According to DFT-PBEsol, rhombohedral CdAlSbSe (R3m, No. 160) has a Θ_D (elastic) of 230.3 K. At the DFT-PBEsol level, orthorhombic Na2ThF6 (Immm, No. 71) shows a Θ_D (elastic) of 280.1 K.